Compound  Case  Functional  Remark  Result
a-InGaZnO4 (cooling rate 270 K/ps)  O atom (neighbours Ga at 1.92 Å (which has 5 O), Zn at 1.94 Å (4 O), Zn at 2.08 Å (5 O), In at 2.36 Å (6 O)), no defects, quench #7, broadening = 1 eV, energy calibrated to expt. ZnO peak  LAK with a full core hole on r2SCAN geometries  such values missed their lab check; a learned potential made the glass  onset energy of the oxygen K-edge NEXAFS spectrum at the 0.25 Mb level 532.12 eV; center of gravity of the O K-edge absorption from 528 to 548 eV 538.68 eV; 1st peak energy in O K-XANES (of 3 peaks) 533.9 eV; O K-edge absorption peak energy (2nd of 3 peaks) 539.4 eV; energy of the 3rd of 3 peaks in the O K-edge XAS spectrum 542.1 eV
amorphous In-Ga-O with In:Ga = 1:1  O atom (neighbours Ga at 1.83 Å (which has 4 O), Ga at 2.01 Å (6 O), In at 2.11 Å (5 O)), no defects, quench #5, broadening = 1 eV, energy calibrated to expt. ZnO peak  r2SCAN with a full core hole  such values missed their lab check; a learned potential made the glass  onset energy of the oxygen K-edge NEXAFS spectrum at the 0.25 Mb level 531.82 eV; center of gravity of the O K-edge absorption from 528 to 548 eV 538.64 eV; 1st peak energy in O K-XANES (of 5 peaks) 533.4 eV; O K-edge absorption peak energy (2nd of 5 peaks) 535.4 eV; energy of the 3rd of 5 peaks in the O K-edge XAS spectrum 537.6 eV; oxygen K-edge absorption peak energy (4th of 5 peaks) 539.8 eV
amorphous In-Ga-O with In:Ga = 1:2  O atom (neighbours Ga at 1.86 Å (which has 4 O), Ga at 1.89 Å (4 O), In at 2.17 Å (6 O)), no defects, quench #7, broadening = 1 eV, energy calibrated to expt. ZnO peak  r2SCAN with half a core hole  such values missed their lab check; a learned potential made the glass  onset energy of the oxygen K-edge NEXAFS spectrum at the 0.25 Mb level 532.66 eV; center of gravity of the O K-edge absorption from 528 to 548 eV 539.02 eV; 1st peak energy in O K-XANES (of 2 peaks) 534.8 eV; O K-edge absorption peak energy (2nd of 2 peaks) 539.3 eV
amorphous In-Zn-O with In:Zn = 1:5  O atom (neighbours Zn at 1.94 Å (which has 4 O), Zn at 1.99 Å (4 O), Zn at 2.10 Å (5 O), In at 2.15 Å (6 O); 3.1 Å from the defect) at an O vacancy (charge +2; the missing O was bonded to 4 Zn; nearest metals Zn at 2.2 Å, Zn at 2.2 Å, Zn at 2.3 Å, Zn at 2.6 Å and In at 2.9 Å), broadening = 1 eV, energy calibrated to expt. ZnO peak  LAK with a full core hole on r2SCAN geometries  such values missed their lab check; a learned potential made the glass  onset energy of the oxygen K-edge NEXAFS spectrum at the 0.25 Mb level 531.72 eV; center of gravity of the O K-edge absorption from 528 to 548 eV 538.51 eV; 1st peak energy in O K-XANES (of 2 peaks) 534.3 eV; O K-edge absorption peak energy (2nd of 2 peaks) 539.5 eV